Q: What does HSE12s give for Cu₄Ru₂NiAl₉ (P4mm)?
A: The atomic volume is 13.3 Å³ per atom.

Q: What does PBEsol give for W₄Se₅O₃ (Cm) (remark: doubtful: it includes the strain energy of another functional's geometry)?
A: The heat of formation is -1.03 eV per atom.

Q: What does LDA give for Co₃Ge₂S₂ (R3̄m)?
A: The magnetic moment per atom is 0.00 μB/atom.

Task: estimate the PET-OMat-S (machine-learned potential) result for Ru₄Cu (Immm) (under biaxial strain of -2.4% in the (001) plane).
Answer: strain-induced change in total energy 25.09 meV per atom and mean in-plane stress (negative in compression) -12.81 GPa

Task: estimate the HSE06@PBE result for CsLaS₂ (R3̄m) (biaxially strained by +1.6% in the (112̄0) plane, cell otherwise fixed).
Answer: calculated E_gap 3.36 eV

Task: estimate the PBEsol result for Ta₄RuCo₄Ni (P4/mmm).
Answer: ρ 13.74 g/cm^3, mean nearest-neighbour (NN) spacing 2.576 Å, unit-cell edge length a 3.074 Å, unit-cell edge length c 14.31 Å and average nearest-neighbor distance at the 14-coordinate Ta site 2.802 Å

Task: estimate the OFR2 result for Ni₃Au₂AgSn₂ (Amm2) (remark: doubtful: it includes the strain energy of another functional's geometry).
Answer: heat of formation 0.04 eV per atom

Task: estimate the SCAN+rVV10 result for Sr₃Sc₂TiO₉ (P3̄m1).
Answer: D(E) averaged from about 0.4 eV below to about 0.4 eV above EF 0.661 states/eV per atom